At the SevenNet-l3i5 (machine-learned potential) level, the (11-20) BaPtGa2 surface [R-3m] (6.4 Å film) shows a surface energy of 0.7 J/m2.
At the PET-OMat-S (machine-learned potential) level, the (010) CaNi2In2 surface [C2/m] (6.0 Å film) shows a surface energy of 0.9 J/m2.
At the MACE-MPA-0 (machine-learned potential) level, the (110) Co2Pd2Ni surface [I4mm] (5.5 Å film) shows a surface energy of 1.9 J/m2.
According to r2SCAN, the (100) FePt2Ni surface [I-4m2] (7.4 Å film) has a surface energy of 2.2 J/m2.
According to LDA, the (10-10) surface of MgYAl [P63/mmc] (17.4 Å film) (remark: doubtful: it includes the strain energy of another functional's geometry) has a surface energy of 1.6 J/m2.
According to LDA, the (110) C54 titanium disilicide surface [Fddd] (4.1 Å film) (remark: doubtful: it includes the strain energy of another functional's geometry) has a surface energy of 2.3 J/m2.
At the SevenNet-0 (machine-learned potential) level, the (010) La3Ni4Si2 surface [C2/m] (6.0 Å film) shows a surface energy of 1.1 J/m2.
At the r2SCAN+D3(BJ)-ATM level, the (100) surface of Fr2TaOCl5 [I4mm] (10.6 Å film) (remark: doubtful: it includes the strain energy of another functional's geometry) shows a surface energy of 0.2 J/m2.